{"formula": "elementary step SiF2I* → SiFI* + F* on the Si-terminated (011) surface of MnP-type RhSi (axes b < a < c)", "xc": "optB88-vdW//rev-vdW-DF2", "remark": "the same calculation in rev-vdW-DF2 missed its lab check", "reaction barrier measured from the adsorbed reactant [eV]": 0.27}